Computed values

The Hf-S pair (Hf_Al–S_N) in wurtzite AlN (charge +1, spin 1/2, about Cs symmetry, nucleus: Al with 4 N at 1.86 to 1.96 Å, 2.83 Å from the atom with the most spin) was studied in PBEsol on HSE06 geometries, where its quadrupole coupling eQVzz/h of ²⁷Al equals -5.35 MHz and its net spin on the atom (in its Voronoi cell) equals 0.021 electrons.